{"compound": "BaPt2Ge", "space_group": "P63/mmc", "method": "r²SCAN", "density [g/cm³]": 10.54, "mean distance to the nearest neighbour [Å]": 2.773, "lattice constant a [Å]": 4.393, "lattice constant c [Å]": 11.31, "mean distance from the Pt site to its 6 nearest neighbours [Å]": 2.658}
{"compound": "BaTaIrO6", "space_group": "P312", "method": "GGA-PBEsol", "density [g/cm³]": 7.285, "lattice constant a [Å]": 5.300, "lattice constant c [Å]": 5.682}
{"compound": "Nb2SSi", "space_group": "P63/mmc", "method": "GGA-PBEsol", "density [g/cm³]": 6.463, "mean distance to the nearest neighbour [Å]": 2.515, "lattice constant a [Å]": 3.286, "lattice constant c [Å]": 13.51, "mean distance from the Si site to its 6 nearest neighbours [Å]": 2.592}
{"compound": "Ni2Cu3Au3", "space_group": "P2/m", "method": "r²SCAN", "density [g/cm³]": 13.55, "mean distance to the nearest neighbour [Å]": 2.590, "lattice constant a [Å]": 4.492, "lattice constant b [Å]": 2.771, "lattice constant c [Å]": 8.946, "β of the conventional cell [°]": 98.32}